With optB88-vdW//rev-vdW-DF2, we obtain for the ligand-dissociation step Ni(CH₃N(CH₃)CH₂CHN(CH₃)CH₃)* ⟶ Ni* + CH₃N(CH₃)CH₂CHN(CH₃)CH₃* at the Ni(111) surface (remark: this method puts whole depositions too far uphill) a reaction energy relative to isolated adsorbed species, without coadsorbate interactions of 0.29 eV.
Calculations on the reaction Ta(CH3O)5(NH2)* → Ta(CH3OH)(CH3O)4(NH)* on N-terminated ε-TaN(10-11) with rev-vdW-DF2 (remark: this method puts whole depositions too far uphill) yield a reaction energy relative to isolated adsorbed species, without coadsorbate interactions of 0.07 eV.
With rev-vdW-DF2//r2SCAN+rVV10, we obtain for the reaction AlHMe2 → AlMe2* + H* (dissociative adsorption) on bare Ta(110) surface (lateral cell area of 1.23 nm²) (remark: not checked against measurements) an energy of reaction, from isolated reactants to product of -2.85 eV.
With optB88-vdW//rev-vdW-DF2, we obtain for HCHO* dissociation to CH₂* + O* on PF₃/Rh(111) with 3.0 PF₃ species/nm² (lateral cell area: 1.01 nm²) (remark: not checked against measurements) a reaction energy relative to isolated adsorbed species, without coadsorbate interactions of -0.12 eV.
Calculations on the elementary step CH₂C* → CHC* + H* on D0₂₃-type ZrAl₃(110) with Al termination with rev-vdW-DF2 (remark: not checked against measurements) yield a reaction energy relative to isolated adsorbed species, without coadsorbate interactions of 0.55 eV.
With optB88-vdW//rev-vdW-DF2, we obtain for the reaction H₂* → 2 H* on Ru(101̄5) precovered with 1.8 dmbd per nm² (1.69 nm² cell, dmbd: 2,3-dimethylbutadiene) (remark: not checked against measurements; an adsorbed state may be short-lived; it may split as it lands) a reaction energy relative to isolated adsorbed species, without coadsorbate interactions of -0.71 eV.
Calculations on the reaction Ti(CH2)(CH3)Cp2* → Ti(CH3)Cp2* + CH2* on Si/Ti-terminated C54-TiSi2(131) (axes a < b < c) with r2SCAN+rVV10//rev-vdW-DF2 (remark: this method puts whole depositions too far uphill; an adsorbate's ring lies on the surface, and has nearly left its metal) yield a reaction energy relative to isolated adsorbed species, without coadsorbate interactions of -1.15 eV.
With RPBE//r2SCAN+rVV10, we obtain for the ligand transfer F* + TaCl5 → Cl* + TaFCl4, which hands Cl to a top Al atom (originally bonded to 3 O and 3 F) on fluorinated α-Al2O3(0001), with 15.3 F per nm² (1.37 nm² cell) (remark: not checked against measurements; a surface atom is also pulled from its site; the product has a lower form) an overall reaction energy, separated reactants to separated products of 1.65 eV and a desorption energy of the product molecule of -0.55 eV.